Compound & Case & Method & Remark & Reaction energy per additional molecule on increasing the coverage from 0 to 0.9 nm⁻² [eV] & Reaction energy per additional molecule on increasing the coverage from 0.9 to 1.7 nm⁻² [eV] \\
\hline
amorphous Si$_3$N$_4$ surface with 4.3 NH$_2$ nm⁻² and 4.3 NH nm⁻² & inhibitor layer of butanal (bound by butanal → C4H8O*, opening a bond of the surface), 1.16 nm² cell & optB88-vdW//r2SCAN+rVV10 & r2SCAN+rVV10 missed its lab check on layers' densities and losses; one more molecule would fit; one patch of a glass that a learned potential made; the slab has a lower form; this layer may not form & -1.55 & -1.08 \\